Computed values

r²SCAN on r²SCAN+rVV10 geometries gives an O atom (bonded to H, and to Ta of the surface) of intact adsorbed OH on distorted, bare (100) slab of cubic TaN (coverage 0.65 per nm²) (remark: the thin slab distorts; the surface is metastable, as it has a lower form) a Bader charge of O (ground state) of -1.22 e, a Bader charge of O (with the core hole, counting its charge) of -0.79 e and an adsorbate's gain of Bader electrons with the core hole (which overstates the charge transfer) of 0.44.
HSE06//r²SCAN+rVV10 predicts that a restructured bare (0001)-oriented beta-Si3N4 surface after exchanging 1.3 × 10¹⁴ N atoms/cm² for 3 Br apiece (1.50 nm² cell) (remark: a rebuilt layer, which a real surface needn't reach) has a shift of the vacuum level from the unmodified surface (against the potential deep in the slab) of 0.24 eV.
a mean-field microkinetic model on rev-vdW-DF2 (worse than guessing on published processes) predicts that thermal ALD of CuAl2 on Al/Cu-terminated θ-CuAl2(101) from Cu(P(CH3)3)Cp, then Al(CH3)2Cl, then H2 (doses: 10 Pa for 2 s then 100 Pa for 10 s then 100 Pa for 10 s, with 5 s purges) (remark: this model missed its lab check; the precursor already loosens a ligand as it lands; the model has no sink for the precursor's carbon, so any that stays limits growth; saturation is unsure, as dense layers rebuild the surface; self-limited growth, off the film's composition, with solid C favoured) has a net Al growth per cycle (100 °C) of 0.00 atoms/nm² and a net Cu growth per cycle (100 °C) of 0.16 atoms/nm².
r²SCAN with spin–orbit coupling predicts that the Lu-Cu compound LuCu2 in Imma (remark: not checked against measurements) has a ballistic conductance per area (across the (111) plane) of 0.698 ×10¹⁵ S/m² and a ballistic conductance per area (mean over all planes) of 0.626 ×10¹⁵ S/m².
r2SCAN meta-GGA predicts that a Zn atom (neighbours O at 1.97, 1.98 and 2.01 Å; H at 1.64 Å; nearest metal Zn at 2.93 Å; 1.64 Å from the defect) at an O vacancy holding one H (charge -1; as H on metal; the missing O was bonded to 2 In and 2 Zn; nearest metals Zn at 1.8 Å, Zn at 2.0 Å, In at 2.3 Å, In at 2.7 Å and Zn at 3.4 Å) in amorphous indium zinc oxide with an atomic In:Zn ratio of 1:5 (remark: not checked against measurements; a learned potential made the glass; it may ionize in a larger cell; metals trap two of the electrons, and in HSE06 such forms are almost never as stable as charge +1; without the cell's charged background, about 0.2 eV higher per unit of positive charge; with the core hole its sign may differ) has an initial-state Zn 1s binding-energy shift (relative to its element's mean in the defect-free film) of 0.42 eV and an initial-state Zn 1s binding-energy shift (relative to the same atom without the defect) of 0.59 eV.
r²SCAN+rVV10 gives an isolated Zr adatom at the B-type step (triangular microfacet) on Hf(0001) (remark: the slab's magnetism may be an artefact) an energy at the step's foot relative to the terrace of -1.039 eV.
r2SCAN meta-GGA gives Ti on Hf's site next to a vacancy of O in HfSiO4 in I41/amd (in its lowest form at each charge) (remark: not checked against measurements) a lowest principal value of the elastic dipole (positive if it expands the crystal) (charge +2, Fermi level at the valence band top) of -14.0 eV, a middle principal value of the elastic dipole (positive if it expands the crystal) (charge +2, Fermi level at the valence band top) of -5.9 eV and a highest principal value of the elastic dipole (positive if it expands the crystal) (charge +2, Fermi level at the valence band top) of 6.2 eV.
r²SCAN+rVV10 predicts that Sb2Te3 in R-3m (tetradymite structure, in tension along [10-10], other stresses relaxed) (remark: this method missed its lab check; in r2SCAN+rVV10 an instability sets in before the peak) has an ideal tensile strength (first peak of the true stress) of 6.39 GPa and a ratio of the ideal strength to the Young's modulus of 0.112.
ωB97X-D3(BJ) gives the gas-phase reaction WO(OH)F3 + H2O → WO(OH)2F2 + HF a W-O distance (new bond in the first product) of 1.86 Å, a W-O Mayer bond order (new bond in the first product) of 1.19, a Hirshfeld charge on the W in the first product of 0.94 e, a H-F distance (new bond in the second product) of 0.93 Å and a H-F Mayer bond order (new bond in the second product) of 0.97.
HISS predicts that H_i defect in amorphous Sn-Zn oxide, cation ratio Sn:Zn = 1:2 (154-atom sample no. 6) (remark: a learned potential made the glass; not checked against measurements) has a transition level below conduction band (+1/-1, between each charge's most stable site, counting only the hydride at -1) of -0.34 eV and a transition level below conduction band (+1/-1, between each charge's most stable site) of -0.22 eV.
r²SCAN ΔSCF on r²SCAN+rVV10 geometries gives a Ti atom (in Cl3Ti; bonded to 3 Cl, and to 4 W of the surface) of the adsorbed product of the step TiCl4 → TiCl3* + Cl* on clean W(110) (coverage 0.88 per nm²) (remark: its lab check passed, but had no case like this; its calibration, in a metal, may not carry over; the product may have lower forms; less sure for a transition metal in a compound) a core-level Ti 2p3/2 binding energy (from the Fermi level, calibrated to one measured line) of 454.69 eV.
HSE06 hybrid DFT predicts that an O vacancy plus H close to the interface between orthorhombic-phase Hf0.5Zr0.5O2(100) and amorphous SiO2 (5.7 Å into the amorphous SiO2 from interface 1) (remark: one site in one model) has a net spin moment (charge state +1) of 0.00 μB, a length of the H atom's shortest bond, to Si (charge state +1) of 1.455 Å and an intrinsic atomic orbital (IAO) charge of the H atom (charge state +1) of -0.13 e.
rev-vdW-DF2 predicts that the band of the bend of CH bonded to two C and Pt (mixed with the C-C stretch of CH bonded to two C and Pt; the highest in wavenumber of 6 such; one mode per cell) at the reacting site after the step Pt(MeCp)Me3 → C9H15Pt* + H* (Pt(MeCp)Me3 dissociates at a C-H bond of the ring's methyl) on Ir(111)-(2×2)-O (fcc hollow, 1/4 ML) (1.0 nm² cell) (remark: not checked against measurements; the product may have lower forms) has an infrared intensity (per cell, field normal to the surface) of 0.1 km/mol.
HSE06 on r²SCAN geometries predicts that a Ga atom (bonded to 4 O; 3.74 Å from the defect) at interstitial H (charge -1; as H on metal; nearest metals Zn at 1.7 Å, Ga at 1.7 Å, Zn at 2.8 Å, Ga at 3.1 Å and Ga at 3.1 Å) in amorphous gallium zinc oxide with an atomic Ga:Zn ratio of 5:1 (remark: such values missed their lab check; a learned potential made the glass; usually not the lowest form at this charge) has a quadrupole coupling C_Q of ⁷¹Ga of 10.3 MHz.
r²SCAN ΔSCF on HSE06 geometries predicts that an Al atom (bonded to 1 H at 1.76 Å and 4 N at 1.93 to 2.00 Å; bonded to the added H; 1.6 Å into the Al0.25Ga0.75N from the interface at the Ga face (0001) of GaN) at interstitial H (charge -1; 2.3 Å into the Al0.25Ga0.75N from the interface at the Ga face (0001) of GaN) in a stack of Al0.25Ga0.75N grown pseudomorphically on GaN(0001) (remark: atoms' shifts narrowly missed their lab check; one small model of the interface; the alloy is an ordered stand-in; the frozen core made Al's shifts 12% off in test molecules) has a core-level Al 2p binding-energy shift (relative to the same atom without the defect) of -0.63 eV.
r2SCAN meta-GGA predicts that C on O's site next to C on O's site in HfO2 in Pca21 (charge -1, at a 4-fold site of O, C1 symmetry, local vibrational mode: the 2nd highest of 2, an asymmetric Hf-C-Hf stretch) (remark: may lie within the host's longitudinal optical band) has a share of the mode's kinetic energy (on one of the defect's two C) of 0.73, a share of the mode's kinetic energy (on a nearby O) of 0.08 and a share of the mode's kinetic energy (on the other of the defect's two C) of 0.03.